Simulation summary

Task: estimate the r2SCAN+rVV10 shifted to the HSE06 gap result for C$_{36}$H$_{34}$N$_{2}$ (P$\bar{1}$, #2).
Answer: V-number 5.7

Q: What does r2SCAN+U give for CaY$_{3}$Ti$_{4}$O$_{12}$ (P1, #1)?
A: The electron DOS mass m$_{de}$ is 5.1 m_e, the effective DOS N$_{c}$ (T = 300 K) is 2.9e+20 cm^-3, the energy separation to the next conduction band of the same spin is 0.05 eV, the energy separation to the opposite-spin conduction band minimum is 0.07 eV, the m$_{h}$* is 5.7 m_e and the valence-band density-of-states effective mass is 5.9 m_e.

Q: What does r2SCAN shifted to the HSE06 gap give for Sr$_{2}$N$_{2}$Cl (C2/c, #15)?
A: The refractive index at 589 nm is 1.99.

Q: What does r²SCAN give for TaMnNiPt (Pmmm, #47)?
A: The EFG asymmetry parameter η at the Ta site is 0.72.